Computed values

underdense amorphous InGaZnO4 of density 5.24 g/cm³, Ga atom (bonded to 4 O; 2.49 Å from the defect) at interstitial H (charge -1; as H on metal; nearest metals Ga at 1.6 Å, Ga at 2.5 Å, In at 2.7 Å, Ga at 3.2 Å and Ga at 3.8 Å)
functional: HSE06 on r2SCAN geometries
remark: such values missed their lab check; a learned potential made the glass; usually not the lowest form at this charge
⁷¹Ga NMR quadrupolar coupling parameter C_Q: 14.4 MHz

the reaction SiCl2I2* → SiCl2I* + I* on Si-terminated Mo3Si(110)
functional: rev-vdW-DF2
remark: this method missed its lab check; the barrier may be too low, as DFT didn't follow the whole path; the saddle is mainly another motion than the bond's breaking
transition-state energy relative to the adsorbed reactant: 0.31 eV
E_TS − E(gas-phase reactant): -1.84 eV

cubic diamond (C), N–C defect pair (N_C–C_i), in its lowest form at each charge
functional: DFT (r2SCAN)
(+/0) donor level above the valence band: 0.21 eV
pressure coefficient of ε(+1/0) − E_V: 0 meV/GPa
pressure coefficient of the energy separation from the (+1/0) level up to the CBM: 5 meV/GPa

Mo(110), with half a layer of O in threefold hollows (2×1), surface Mo atom (bonded to O and 10 Mo, and to Cl of the adsorbate; 1.1 Å below the adsorbate-free surface's top heavy atom; one of 3 alike) beside intact adsorbed TiCl4, coverage 0.89 per nm²
functional: RPBE ΔSCF on r2SCAN+rVV10 geometries
remark: its lab check passed, but had no case like this; partly dissociated, with a bond stretched by over 18%; at best metastable, as a reacted form is lower
Mo 3d5/2 XPS peak position on a Fermi-referenced binding-energy scale calibrated with one measured line: 228.04 eV
binding energy offset of the molybdenum 3d5/2 photoemission peak from the substrate's own peak: 0.15 eV